With rev-vdW-DF2//r2SCAN+rVV10, we obtain for the reaction Ge (adatom) + Si (top layer) → Ge (top layer) + Si (adatom) (an adatom's exchange into the top layer) on clean Si₀.₅Ge₀.₅(001)-(2×1) strained to Si (−2.0%) (2.36 nm² slab cell) (remark: not checked against measurements; one random arrangement of the alloy) a reaction energy of 0.32 eV.
With r2SCAN+rVV10, we obtain for the reaction HfCp(NMe2)3 → C11H22HfN3* + H* (by C-H scission; HfCp(NMe2)3 = (cyclopentadienyl)tris(dimethylamido)hafnium) at a full inhibitor layer of acetylacetone (enol) (bound by Hacac → C5H7O2* + ½ H2; 2.7 per nm²) on pristine W(110) (lateral cell area: 1.48 nm²) (remark: not checked against measurements; a product has no bond to the surface, and might desorb) a reaction energy (from the separated reactants to the adsorbed products) of 0.38 eV.
With RPBE//rev-vdW-DF2, we obtain for the reaction Al(CH3CH(CH3)O)Cl2* → AlCl2* + CH3CH(CH3)O* on Al-terminated Al3Ti(110) (remark: this method puts whole depositions too far uphill) a reaction energy (each species adsorbed separately) of 0.39 eV.
With r2SCAN+rVV10, we obtain for the reaction O-H* + RuCpEt(CO)2 → O-Ru(C5H5)(CO)2* + C2H6 (RuCpEt(CO)2 = dicarbonyl(cyclopentadienyl)(ethyl)ruthenium) at a full inhibitor layer of (dimethylamino)trimethylsilane (bound by SiMe3(NMe2) + H* → SiC3H9* + C2H7N; 2.8 per nm²), less one molecule per cell, on amorphous SiO₂ film surface with an areal OH density of 4.1/nm² (lateral cell area: 1.45 nm²) (remark: not checked against measurements; one patch of a glass that a learned potential made; the slab has a lower form) a reaction energy (from the separated reactants to the adsorbed products) of -0.17 eV and a reaction energy (from the separated reactants to the separated products) of -0.34 eV.
With optB88-vdW//r2SCAN+rVV10, we obtain for the reaction O-H* + PCl3 → O-PCl2* + HCl on amorphous Al₂O₃ film surface with an areal OH density of 7.2/nm² (lateral cell area: 1.11 nm²) (remark: not checked against measurements; one patch of a glass that a learned potential made; other bonds change too; the slab has a lower form) a reaction energy (from the separated reactants to the adsorbed products) of -1.69 eV, a reaction energy (from the separated reactants to the separated products) of -1.18 eV and a desorption energy of the gaseous product of 0.52 eV.
Calculations on the reaction MoCl5 → MoCl4* + Cl* at a full inhibitor layer of acetylacetone (enol) (bound by Hacac → C5H7O2* + ½ H2; 3.3 per nm²), less one molecule per cell, on bare Mo(110) (1.54 nm² cell) with optB88-vdW//r2SCAN+rVV10 (remark: not checked against measurements) yield a reaction energy (from the separated reactants to the adsorbed products) of -2.67 eV.
Calculations on *AlH₃F → *AlH₃ + *F on the Al/Ir-terminated IrAl(110) facet with RPBE//rev-vdW-DF2 (remark: this method puts whole depositions too far uphill; a bond is so stretched that an adsorbate may be little more than its pieces) yield a reaction energy (each species adsorbed separately) of 1.07 eV.
With RPBE//rev-vdW-DF2, we obtain for the reaction SiN(C(CH3)(NCH3))(CH3)* → Me-amd* + Si* on Ru(10-15) (Me-amd: N,N'-dimethylacetamidinate) (remark: not checked against measurements) a reaction energy (each species adsorbed separately) of -0.19 eV.
With r2SCAN+rVV10, we obtain for the reaction O-H* + SiMe3(NMe2) → O-SiMe3* + HNMe2 (first ligand exchange) on hydroxylated wurtzite ZnO(0001), OH_br density = 5.6 nm⁻² (br = bridging) (1.08 nm² slab cell) (remark: not checked against measurements; the polar slab has an unscreened field) a reaction energy (from the separated reactants to the separated products) of -1.03 eV, a reaction energy (from the separated reactants to the adsorbed products, before desorption) of -1.46 eV and a desorption energy of the gaseous product of 0.43 eV.
With rev-vdW-DF2, we obtain for SiCl₃OC(CH₃)(CHC(CH₃)(O))* → acac* + SiCl₃* on Co/Si-terminated CoSi(100) (acac: acetylacetonate) (remark: not checked against measurements; a lower, chelated state may have been missed) a reaction energy (each species adsorbed separately) of -0.62 eV.
With rev-vdW-DF2, we obtain for the reaction SiBr* → Br* + Si* on Si-terminated hexagonal MoSi2(10-11) (remark: not checked against measurements; the surface itself rearranges) a reaction energy (each species adsorbed separately) of -0.26 eV.
Calculations on the etch step (*Si)SiCl3 → *SiCl + SiCl2(g) (SiCl2 leaving; once the site has reacted with 2 Cl2) on Si(100)-(2×1):Cl with one Cl on each dimer atom (lateral cell area of 1.18 nm²) with HSE06-D3(BJ)//r2SCAN+rVV10 (remark: r2SCAN+rVV10 missed its lab check on desorption; includes the strain of a crowded layer) yield a reaction energy (to the separated products) of 0.94 eV and a desorption energy of the gaseous product of 0.31 eV.